DFT results

When the reaction Ru(EtCp)2 → C14H17Ru* + H* (by C-H scission; Ru(EtCp)2 = bis(ethylcyclopentadienyl)ruthenium) at a full inhibitor layer of acetylacetone (enol) (bound by Hacac → C5H7O2* + ½ H2; 2.7 per nm²), less one molecule per cell, on bare copper(111) (1.48 nm² cell, gas at 10 Pa) is calculated with transition-state theory on optB88-vdW//r2SCAN+rVV10 (remark: not checked against measurements; assumes that the H is carried off; the inhibitors move aside, over an unknown barrier; with estimated vibrations), the log10(net TOF / s⁻¹) at 150 °C, without competing reactions is -9.8, the log10(net TOF / s⁻¹) at 250 °C, without competing reactions is -8.1 and the log10(net TOF / s⁻¹) at 350 °C, without competing reactions is -6.8.
When the reaction O-H* + MoCl5 → O-MoCl4* + HCl at a full inhibitor layer of butylphosphonic acid (bound by BuPO3H2 + OH* → PC4H10O3* + H2O; 3.4 per nm²), less one molecule per cell, on a-SiO2 with a surface OH coverage of 4.1 per nm² (1.45 nm² cell, gas at 10 Pa) is calculated with transition-state theory on rev-vdW-DF2//r2SCAN+rVV10 (remark: not checked against measurements; from a constrained structure, not a true saddle; one patch of a glass that a learned potential made; the separated products may be too high; the slab has a lower form; with estimated vibrations), the log10(net TOF / s⁻¹) at 250 °C, without competing reactions is -6.2, the log10(net TOF / s⁻¹) at 400 °C, without competing reactions is -4.3 and the log10(net TOF / s⁻¹) at 550 °C, without competing reactions is -3.6.
We ran transition-state theory on optB88-vdW//r2SCAN+rVV10 on the reaction [C6H17N2Si]* + HfCp(NMe2)3 → NMe2* + [C6H17N2Si]Hf(C5H5)(NMe2)2* (HfCp(NMe2)3 = (cyclopentadienyl)tris(dimethylamido)hafnium) at a full inhibitor layer of bis(dimethylamino)dimethylsilane (bound by SiMe2(NMe2)2 → SiC6H17N2* + ½ H2; 1.9 per nm²) on bare ruthenium(0001) (1.57 nm² cell, gas at 10 Pa) (remark: not checked against measurements; a structure isn't fully relaxed; from a constrained structure, not a true saddle; the final products' energy is unknown; with estimated vibrations) and found that its log10(net TOF / s⁻¹) at 150 °C, without competing reactions is -35.7, its log10(net TOF / s⁻¹) at 250 °C, without competing reactions is -30.2 and its log10(net TOF / s⁻¹) at 350 °C, without competing reactions is -26.5.
When the reaction [C2H3O2]* + Hf(NMe2)4 → NMe2* + [C2H3O2]Hf(NMe2)3* (Hf(NMe2)4 = tetrakis(dimethylamido)hafnium) at a full inhibitor layer of acetic acid (bound by AcOH → C2H3O2* + ½ H2; 5.6 per nm²), less one molecule per cell, on TiN(100) (clean surface) (1.78 nm² cell, gas at 10 Pa) is calculated with transition-state theory on r2SCAN+rVV10 (remark: not checked against measurements; its electronic state is in doubt; the product can fall back, so it assumes a further step that takes 1 s; with estimated vibrations), the log10(net TOF / s⁻¹) at 150 °C, without competing reactions is -13.7, the log10(net TOF / s⁻¹) at 250 °C, without competing reactions is -15.0 and the log10(net TOF / s⁻¹) at 350 °C, without competing reactions is -15.9.
We ran transition-state theory on r2SCAN+rVV10 on the reaction Mo(NMe2)3* + H2 → MoH(NMe2)2* + HNMe2 on amorphous Al2O3 with 7.2 OH per nm², carrying the product of O-H* + Mo(NMe2)4 → O-Mo(NMe2)3* + HNMe2 (1.11 nm² cell, gas at 10 Pa) (remark: not checked against measurements; a spin crossing wasn't calculated; a structure isn't fully relaxed; its electronic state is in doubt; one patch of a glass that a learned potential made; the path was followed in a higher electronic state; the precursor's own reaction is doubtful; the slab has a lower form) and found that its log10(net TOF / s⁻¹) at 150 °C, without competing reactions is -4.1, its log10(net TOF / s⁻¹) at 250 °C, without competing reactions is -2.8, its log10(net TOF / s⁻¹) at 350 °C, without competing reactions is -1.9 and its log10(net TOF / s⁻¹) at 450 °C, without competing reactions is -1.2.
When the reaction MoO2(acac)2 → C10H13MoO6* + H* (by C-H scission; MoO2(acac)2 = bis(acetylacetonato)dioxomolybdenum) at a full inhibitor layer of acetylacetone (enol) (bound by Hacac → C5H7O2* + ½ H2; 3.3 per nm²) on bare molybdenum(110) (1.54 nm² cell, gas at 10 Pa) is calculated with transition-state theory on optB88-vdW//r2SCAN+rVV10 (remark: not checked against measurements; a product has no bond to the surface, and might desorb; an unconfirmed saddle; with estimated vibrations), the log10(net TOF / s⁻¹) at 150 °C, without competing reactions is -17.9, the log10(net TOF / s⁻¹) at 250 °C, without competing reactions is -15.5 and the log10(net TOF / s⁻¹) at 350 °C, without competing reactions is -13.9.
We ran transition-state theory on rev-vdW-DF2//r2SCAN+rVV10 on the reaction Ru(tmm)(CO)3 → Ru(tmm)(CO)2* + CO (Ru(tmm)(CO)3 = tricarbonyl(trimethylenemethane)ruthenium) at a full inhibitor layer of acetic acid (bound by AcOH + OH* → C2H3O2* + H2O; 4.1 per nm²), less one molecule per cell, on a-TiO2 with a surface OH coverage of 4.1 per nm² (1.46 nm² cell, gas at 10 Pa) (remark: not checked against measurements; from a constrained structure, not a true saddle; one patch of a glass that a learned potential made; with estimated vibrations) and found that its log10(net TOF / s⁻¹) at 150 °C, without competing reactions is -13.5, its log10(net TOF / s⁻¹) at 250 °C, without competing reactions is -11.1 and its log10(net TOF / s⁻¹) at 350 °C, without competing reactions is -9.4.
We ran transition-state theory on HSE06-D3(BJ)//r2SCAN+rVV10 on the reaction N-H* + SiMe2(tBu)(NMe2) → N-SiMe2(tBu)* + HNMe2 (SiMe2(tBu)(NMe2) = (tert-butyl)(dimethylamino)dimethylsilane) on a-Si3N4 slab terminated by NH2 (4.3 nm⁻²) and NH (4.3 nm⁻²) (1.16 nm² cell, gas at 10 Pa) (remark: r2SCAN+rVV10 missed its lab check on sticking probabilities; its edge-sharing tetrahedra may be unusually reactive; one patch of a glass that a learned potential made; the slab has a lower form) and found that its log10(net TOF / s⁻¹) at 150 °C, without competing reactions is -13.8, its log10(net TOF / s⁻¹) at 250 °C, without competing reactions is -11.8, its log10(net TOF / s⁻¹) at 350 °C, without competing reactions is -10.5 and its log10(net TOF / s⁻¹) at 450 °C, without competing reactions is -9.4.